{"formula": "TaAs", "sg": "I41md", "case": "suspended 0.8 nm diameter [110]-oriented nanowire, 14 atoms per unit cell, composition Ta7As7, T = 300 K, transport along the wire axis, projected onto atomic spheres", "xc": "DFT-r2SCAN", "remark": "partly reconstructed from the ideal cut; gapped, so only thermal carriers conduct and the value is very unsure", "share of the ballistic conductance (on the undercoordinated atoms) [%]": 89.0}
{"formula": "SiO2 on Si(001) (model 2)", "case": "Si dangling bond (backed by three Si, a centre of the Pb family) near the interface, 1.2 Å into the Si from interface 2, total charge 0, reaction: Si-H + HF → Si-F + H2", "xc": "RPBE + transition-state theory with a kT/h prefactor", "remark": "one path at one site in one model; not checked against measurements", "log10 of the zero-point-corrected forward rate per second (at 125 °C)": -4.0, "log10 of the zero-point-corrected forward rate per second (at 400 °C)": 3.1}
{"formula": "hexagonal MoTe2", "case": "Te-site Bi, under the most favourable growth conditions for the dopant, Δμ_Bi = -0.14 eV and Δμ_Te = -0.35 eV relative to the elemental phases", "xc": "r2SCAN+rVV10 with HSE06 band edges", "remark": "not checked against measurements", "formation energy with Fermi level at valence band top (charge -1) [eV]": 1.67, "formation energy with Fermi level in mid gap [eV]": 1.07}
{"formula": "RhSi", "sg": "P213", "case": "Si vacancy", "xc": "DFT-PBEsol", "remark": "the same calculation in r2SCAN missed its lab check on diffusion in compounds", "migration barrier [eV]": 0.81, "activation energy of diffusion, formation plus migration (stoichiometric crystal at 300 °C) [eV]": 2.13}
{"formula": "wurtzite GaN with B on 8.33% of the cation sites", "case": "(0001) film at -1% biaxial strain, one quasi-random Ga44B4N48 cell", "xc": "DFT-PBEsol", "remark": "not checked against measurements", "lattice constant a [Å]": 3.098, "lattice constant c [Å]": 5.127}
{"formula": "(2×1)-reconstructed Si(100) surface with each dimer atom capped by a single H", "case": "band of the rock of CH3 bonded to Si (mixed with the antisymmetric Si-C stretch of CH3 bonded to Si; the 3rd highest in wavenumber of 3 such; 3 modes per cell) at the reacting site after the step Si-H* + SiMe3(NMe2) → Si-SiMe3* + HNMe2, 1.2 nm² surface cell", "xc": "r2SCAN+rVV10", "remark": "the product may have lower forms", "harmonic wavenumber of the band's lowest mode [cm-1]": 667, "harmonic wavenumber of the band's highest mode [cm-1]": 691}
{"formula": "atomic H adsorbed on GaN(0001), with three Cl for every four top Ga atoms", "case": "adsorbate surface density 0.95 × 10¹⁸ m⁻²", "xc": "r2SCAN+rVV10", "remark": "the slab has an unscreened polarization field; a bond of the surface opens", "shortest bond from adsorbate H to surface N [Å]": 1.03}
{"formula": "a-Al2O3 (7.2 OH/nm²)", "case": "reaction SiMe2(nOct)(NMe2) → SiMe2(nOct)* + NMe2* (SiMe2(nOct)(NMe2) = (dimethylamino)dimethyl(octyl)silane), surface cell area 2.22 nm²", "xc": "r2SCAN+rVV10", "remark": "this method missed its lab check on barriers; a lower path may exist; one patch of a glass that a learned potential made; the slab has a lower form", "transition-state energy (relative to the separated reactants) [eV]": 0.48}
{"formula": "β-Ga2O3", "case": "Ga vacancy next to Ga-site Ge, charge -2, on the Ga site with 4 O at 1.84 to 1.87 Å, atom: O with 2 Ga at 1.84 to 1.93 Å and 1 Ge at 1.94 Å, 1.8 Å from the defect", "xc": "PBEsol ΔSCF on r2SCAN geometries", "remark": "such values missed their lab check", "core-level O 1s binding-energy shift (relative to the same site in the perfect crystal) [eV]": -0.99, "core-level O 1s binding-energy shift (relative to the mean over O's sites in the perfect crystal) [eV]": -0.88}
{"formula": "Hf0.5Zr0.5O2:(La,F) in the polar Pca2₁ phase, 12.5% cation-site La and 6.25% anion-site F", "case": "σ = 0, Hf14Zr14La4O60F4 SQS (one configuration), homogeneous P reversal through P4_2/nmc", "xc": "DFT-r2SCAN", "remark": "not checked against measurements; the tetragonal structure is distorted", "switching barrier [meV per formula unit]": 44.1, "energy of the reversed state relative to the start, with the dopants left in place [meV per formula unit]": 29.1, "spontaneous polarization (half the charge switched along c) [μC/cm²]": 38.5}
{"formula": "Cu", "sg": "Fm-3m", "case": "Mn on Cu's site at the top of the slip by 1/2[1-10] on (110)", "xc": "DFT-r2SCAN", "Bader charge of Mn (on the site nearest the fault plane) [e]": 0.71, "distance from Mn to its nearest atom (on the site nearest the fault plane) [Å]": 2.38, "Bader charge of Mn (far from the fault) [e]": 0.70, "distance from Mn to its nearest atom (far from the fault) [Å]": 2.558, "relaxation volume (far from the fault) [Å³]": 3.4}
{"formula": "MFM capacitor at 0 V (ferroelectric: tetragonal P4mm PbZr0.5Ti0.5O3 (001), both electrodes: Cu (001))", "case": "17 cation planes thick, ending in PbO, ordered alloy, fcc Cu strained to fit the film, single domain, at the interface that the polarization points toward", "xc": "r2SCAN+rVV10", "remark": "not checked against measurements; an interface reacted", "areal density of contacts from the film's Pb to the electrode's Cu [per nm²]": 12.6, "shortest length of contacts from the film's Pb to the electrode's Cu [Å]": 2.69, "mean length of contacts from the film's Pb to the electrode's Cu [Å]": 2.79}
{"formula": "gas-phase reaction AlI → Al + I", "xc": "a collision-limit estimate on PBE0-D3(BJ) with Lindemann falloff", "remark": "not checked against measurements", "log10 of an upper bound on the rate constant in s⁻¹ (300 °C, in 100 Pa of N2)": -25.1}
{"formula": "H-terminated Si(111) except at the reaction site", "case": "reaction CH3* + H* → CH4(g) (recombinative desorption) at two neighbouring top atoms (Ge-CH3 and Ge-H), 1.15 nm² supercell", "xc": "transition-state theory on r2SCAN+rVV10", "remark": "this method missed its lab check on barriers; a state with two lone dangling bonds may have a lower, spin-polarized form", "log10 of the rate constant of crossing the barrier in s⁻¹ (400 °C)": -5.6, "log10 of the rate constant of crossing the barrier in s⁻¹ (600 °C)": -1.3, "log10 of the rate constant of crossing the barrier in s⁻¹ (800 °C)": 1.5, "log10 of the rate constant of crossing the barrier in s⁻¹ (1000 °C)": 3.3}
{"formula": "Ca-doped rocksalt Al0.67Sc0.33N with 6.25% cation substitution and charge-compensating vacancies on 2.08% of the nitrogen sites", "case": "fully relaxed, single Al29Sc16Ca3N47 SQS", "xc": "HSE06 on r2SCAN+rVV10 geometries", "remark": "not checked against measurements", "highest filled level relative to the wurtzite phase's (aligned at the anions) [eV]": 1.01, "lowest empty level relative to the wurtzite phase's (aligned at the anions) [eV]": -0.71}
{"formula": "amorphous phase of In-Ga-Zn-O with 10:1:1 cation stoichiometry", "case": "O atom (bonded to 3 In and 1 Zn; 3.20 Å from the defect) at an O vacancy holding two H (charge +2; as one H on metal and a hydroxyl; the missing O was bonded to 2 In, 1 Ga and 1 Zn; nearest metals In at 2.1 Å, Zn at 2.2 Å, In at 2.2 Å, Ga at 2.4 Å and Ga at 3.7 Å)", "xc": "DFT-r2SCAN", "remark": "not checked against measurements; a learned potential made the glass; without the cell's charged background, about 0.2 eV higher per unit of positive charge; with the core hole its sign may differ", "initial-state O 1s binding-energy shift (relative to its element's mean in the defect-free film) [eV]": 0.11, "initial-state O 1s binding-energy shift (relative to the same atom without the defect) [eV]": 0.34}
{"formula": "tBuSH adsorbed on α-cristobalite SiO2(101) with 4.9 single silanols per nm²", "case": "coverage 0.61 per nm², intact", "xc": "r2SCAN+rVV10", "remark": "this method missed its lab check", "adsorption energy (negative if bound) [eV]": -0.63}
{"formula": "4H-SiC", "case": "Ti interstitial, total magnetization (μB): 3 for q = +1, 2 for q = 0", "xc": "HISS", "remark": "the spin is unsure; from an extrapolated curve; such barriers missed their lab check, and real ones can be far lower", "classical capture barrier from the configuration-coordinate curves (electron capture at charge +1) [eV]": 0.00}
{"formula": "amorphous Ga-Zn oxide (Ga:Zn = 2:1)", "case": "Ga atom (neighbours O at 1.82, 1.86 and 1.94 Å; nearest metal Zn at 2.96 Å; 1.9 Å from the defect) with the most spin in its sphere at an O vacancy (charge +1; the missing O was bonded to 2 Ga and 1 Zn; nearest metals Ga at 1.9 Å, Zn at 2.0 Å, Ga at 2.2 Å, Ga at 3.2 Å and Ga at 3.5 Å)", "xc": "LAK on r2SCAN geometries", "remark": "not checked against measurements; a learned potential made the glass; the isotropic part lacks core polarization; this form is never the stable one in HSE06", "isotropic ⁶⁹Ga hyperfine coupling [MHz]": 2854, "principal ⁶⁹Ga hyperfine value (smallest in size) [MHz]": 2773, "principal ⁶⁹Ga hyperfine value (middle in size) [MHz]": 2774, "principal ⁶⁹Ga hyperfine value (largest in size) [MHz]": 3017}
{"formula": "rhombohedral LaAlO3", "sg": "R-3c", "case": "interstitial H, in its lowest form at each charge", "xc": "DD-r2SCAN", "remark": "rough, as the host's stress is far from linear; not checked against measurements", "lowest principal value of the elastic dipole (positive if it expands the crystal) (charge -1, Fermi level at the valence band top) [eV]": -2.0, "middle principal value of the elastic dipole (positive if it expands the crystal) (charge -1, Fermi level at the valence band top) [eV]": 12.7, "highest principal value of the elastic dipole (positive if it expands the crystal) (charge -1, Fermi level at the valence band top) [eV]": 14.1}
{"formula": "BHCl* on Ni(111)", "xc": "rev-vdW-DF2", "shortest bond from adsorbate B to surface Ni [Å]": 1.96, "shortest bond from adsorbate H to surface Ni [Å]": 1.55, "B-H bond length within the adsorbate [Å]": 1.39, "B-Cl bond length within the adsorbate [Å]": 1.76}
{"formula": "reaction Ru(EtCp)(dmpd)(g) + 28 N2O(g) → Ru(s) + 14 CO2(g) + 10 H2(g) + 28 N2(g)", "case": "dmpd: 2,4-dimethylpentadienyl", "xc": "r2SCAN+rVV10//rev-vdW-DF2", "remark": "this method missed its lab check, putting depositions too far uphill", "electronic reaction energy [eV]": -64.37, "reaction free energy with each gas at 1 bar (200 °C) [eV]": -82.71, "reaction free energy with each gas at 1 bar (300 °C) [eV]": -85.90, "reaction free energy with each gas at 1 bar (400 °C) [eV]": -89.17}
{"formula": "non-crystalline InGaZnO4", "case": "O atom (bonded to 1 Ga and 2 Zn; to 2 Ga and 2 Zn without the defect; 3.92 Å from the defect) at an O vacancy holding one H (charge -1; as H on metal; the missing O was bonded to 1 In, 2 Ga and 1 Zn; nearest metals Ga at 1.8 Å, Ga at 2.1 Å, In at 2.3 Å, Zn at 2.4 Å and In at 3.7 Å)", "xc": "LAK on r2SCAN geometries", "remark": "such values missed their lab check; a learned potential made the glass; metals trap two of the electrons, and in HSE06 such forms are almost never as stable as charge +1", "quadrupole coupling C_Q of ¹⁷O [MHz]": 3.52}
{"formula": "IrO_ads → Ir_ads + O_ads on the (211) surface of iridium", "xc": "r2SCAN+rVV10//rev-vdW-DF2", "remark": "the same calculation in rev-vdW-DF2 missed its lab check; the barrier may be too low, as DFT didn't follow the whole path", "activation barrier from the adsorbed reactant [eV]": 1.16}